With optB88-vdW, we obtain for Ca4ZnCd3Si4 in Imm2 (remark: doubtful: it includes the strain energy of another functional's geometry) an energy of mixing from CaZnSi and CaCdSi in the P63/mmc structure of 8.628 meV/atom. With optB88-vdW, we obtain for Ca2ZnCdSi2 in C2/m (remark: doubtful: it includes the strain energy of another functional's geometry) an energy of mixing from CaZnSi and CaCdSi in the P63/mmc structure of 7.201 meV/atom.